First-principles data

The (11-20) surface of BaV2F6 in P-31m (8.3 Å film) was studied in DFT-HSE06 (remark: not the ground state), where its highest spin moment of any atom equals 2.446 Bohr magnetons.